Simulation summary

ωB97M-V//ωB97X-D3(BJ) run on gas-phase dissociation Zn(OEt)⁺ → Zn + OEt⁺ (rearranged) (remark: not checked against measurements; the ion is at best metastable) finished: dissociation energy at 0 K = -0.81 eV
ωB97M-V//ωB97X-D3(BJ) run on gas-phase dissociation SnMe2(tBu)⁻ → SnMe2 + tBu⁻ (remark: not checked against measurements) finished: dissociation energy at 0 K = 3.09 eV
ωB97M-V//ωB97X-D3(BJ) run on the gas-phase dissociation SiEt(NMe2)2⁻ → Si(NMe2)2 + C2H5⁻ (remark: not checked against measurements) finished: dissociation energy at 0 K = 2.79 eV
ωB97M-V//ωB97X-D3(BJ) run on gas-phase dissociation GaMe(Me-amd)⁺ → Ga(Me-amd) + CH3⁺, Me-amd: N,N'-dimethylacetamidinato (remark: not checked against measurements) finished: dissociation energy at 0 K = 5.89 eV
ωB97M-V//ωB97X-D3(BJ) run on gas-phase dissociation CuCp⁺ → Cu + Cp⁺ (remark: not checked against measurements) finished: dissociation energy at 0 K = 3.18 eV
ωB97M-V//ωB97X-D3(BJ) run on the gas-phase dissociation RhH(PF3)2⁻ → Rh(PF3)2⁻ + H (remark: not checked against measurements) finished: dissociation energy at 0 K = 2.06 eV
ωB97M-V//ωB97X-D3(BJ) run on gas-phase dissociation ZnCl2(PMe3)⁺ (in loosely held pieces) → ZnCl(PMe3) + Cl⁺ (remark: not checked against measurements) finished: dissociation energy at 0 K = 9.16 eV
ωB97M-V//ωB97X-D3(BJ) run on bond cleavage in gaseous MoCl₄⁻ yielding MoCl₃⁻ and a neutral Cl atom (remark: not checked against measurements) finished: dissociation energy at 0 K = 3.71 eV
ωB97M-V//ωB97X-D3(BJ) run on gas-phase dissociation CH2NH2⁺ → CH2=NH⁺ + H, parent molecule: aminomethyl radical (remark: not checked against measurements) finished: dissociation energy at 0 K = 5.19 eV
ωB97M-V//ωB97X-D3(BJ) run on gas-phase dissociation Sr(C5Me5)⁺ → Sr⁺ + C5Me5 (remark: not checked against measurements) finished: dissociation energy at 0 K = 3.64 eV
ωB97M-V//ωB97X-D3(BJ) run on gas-phase fragmentation [CF₂CFCF₂]⁺ → [C₂F₃]⁺ + CF₂, parent molecule: pentafluoroallyl radical (remark: not checked against measurements; a ground state's spin is unsure) finished: dissociation energy at 0 K = 5.40 eV
ωB97M-V//ωB97X-D3(BJ) run on gas-phase dissociation MoCl2(PMe3)⁻ → MoCl2⁻ + PMe3 (remark: not checked against measurements; a ground state's spin is unsure) finished: dissociation energy at 0 K = 0.30 eV
ωB97M-V//ωB97X-D3(BJ) run on anion dissociation (InHF₂⁻ → InF₂ + H⁻, gas phase) (remark: not checked against measurements) finished: dissociation energy at 0 K = 3.68 eV
ωB97M-V//ωB97X-D3(BJ) run on the gas-phase dissociation Mg(NH2)(OiPr)⁻ → Mg(NH2) + OiPr⁻ (remark: not checked against measurements) finished: dissociation energy at 0 K = 2.68 eV
ωB97M-V//ωB97X-D3(BJ) run on reaction InH₃(C₂H₄)⁺(g, rearranged) → InH₂(C₂H₄)(g) + H⁺(g) (remark: not checked against measurements) finished: dissociation energy at 0 K = 8.95 eV
ωB97M-V//ωB97X-D3(BJ) run on gas-phase dissociation HfF4(NMe3)⁺ (in loosely held pieces) → HfF4⁺ + NMe3 (remark: not checked against measurements) finished: dissociation energy at 0 K = 6.52 eV
ωB97M-V//ωB97X-D3(BJ) run on gas-phase dissociation RuMe⁻ → Ru⁻ + CH3 (remark: not checked against measurements; spin-contaminated; an atom's spin-orbit lowering may be too small) finished: dissociation energy at 0 K = 2.09 eV
ωB97M-V//ωB97X-D3(BJ) run on gas-phase dissociation MoO2MeCl⁻ → Mo(O)MeCl⁻ + O (remark: not checked against measurements; unsure, as CCSD(T) disagrees) finished: dissociation energy at 0 K = 6.80 eV
ωB97M-V//ωB97X-D3(BJ) run on gas-phase fragmentation [Mn(CO)₂]⁺ → [Mn(CO)]⁺ + CO (remark: not checked against measurements; unsure, as CCSD(T) disagrees) finished: dissociation energy at 0 K = 0.98 eV
ωB97M-V//ωB97X-D3(BJ) run on gas-phase dissociation SiEt(OMe)⁺ → Si(OMe)⁺ + C2H5 (remark: not checked against measurements) finished: dissociation energy at 0 K = 1.28 eV
ωB97M-V//ωB97X-D3(BJ) run on gas-phase dissociation Ru(OMe)3⁺ → Ru(OMe)2⁺ + OCH3 (remark: not checked against measurements; a ground state's spin is unsure) finished: dissociation energy at 0 K = 2.70 eV
ωB97M-V//ωB97X-D3(BJ) run on the gas-phase dissociation SnMe(OH)3⁺ → Sn(OH)3⁺ + CH3 (remark: not checked against measurements) finished: dissociation energy at 0 K = 1.03 eV
ωB97M-V//ωB97X-D3(BJ) run on bond cleavage in gaseous GaCl₂(AsH₃)⁻ yielding GaCl(AsH₃)⁻ and a neutral Cl atom (remark: not checked against measurements) finished: dissociation energy at 0 K = 4.92 eV
ωB97M-V//ωB97X-D3(BJ) run on gas-phase dissociation InMe3(py)⁻ → InMe3⁻ + pyridine, py: pyridine (remark: not checked against measurements) finished: dissociation energy at 0 K = 1.06 eV